* CsBrF6 (R-3), (11-20) surface, 11.9 Å film: DFT-PBEsol calculated E_g 3.85 eV
* InGaSSe (P3m1), freestanding sheet, 2 layers: HSE06@PBE calculated E_g 1.86 eV
* ordered Al0.5Ga0.5As (010) surface (Cm), 7.9 Å film: rSCAN calculated E_g 1.89 eV
* Sn2GeC2Si7 (Cm): DFT-PBE calculated E_g 0.00 eV